We ran HSE on Cd3HgSe4 (space group #31) and found that its cell length a is 8.706 Å, its lattice constant b is 7.537 Å, its c is 7.104 Å, its mass density is 6.083 g/cm3, its average nearest-neighbor distance is 2.661 Å and its shortest interatomic distance is 2.657 Å.